{"compound": "P1 Pt5 Zn1", "space_group": "P4/mmm, #123", "method": "r2SCAN", "enthalpy of formation [eV atom⁻¹]": -0.47}
{"compound": "GaAsO4", "space_group": "P2/c", "experiment": "GaAsO4 (P3121): formation enthalpy -240.6 kcal/mol (298 K)", "method": "r2SCAN", "enthalpy of formation [eV atom⁻¹]": -1.61}
{"compound": "Al3 Mg1 Na1", "space_group": "I-4m2, #119", "method": "r2SCAN", "enthalpy of formation [eV atom⁻¹]": 0.07}
{"compound": "S1 Sb2 Se2", "space_group": "R-3m, #166", "method": "r2SCAN", "enthalpy of formation [eV atom⁻¹]": -0.26}
{"compound": "Br4 K1 Tl1", "space_group": "Pnna, #52", "method": "HSE06+D3", "enthalpy of formation [eV atom⁻¹]": -1.06}
{"compound": "Nb3 Rh7", "space_group": "Cmmm, #65", "method": "r2SCAN", "enthalpy of formation [eV atom⁻¹]": -0.57}
{"compound": "Ba1 Gd1 K1 O6 W1", "space_group": "F-43m, #216", "method": "r2SCAN", "enthalpy of formation [eV atom⁻¹]": -2.95}
{"compound": "Co15 Ga2 Pr2", "space_group": "R-3m, #166", "method": "r2SCAN", "enthalpy of formation [eV atom⁻¹]": -0.03}